Simulation summary

| crystal | space group | theory | calculated minimum direct energy gap [eV] |
|---|---|---|---|
| ScInN2 | R-3m | HSE06 | 3.788 |